DFT results

Ti2ZnSb3 (R3m) was studied in r2SCAN, where its volume equals 24 Å³/atom.

Within r²SCAN+rVV10, GaNaSb2 (P21/c, no. 14) is found to have a volume of 30 Å³/atom.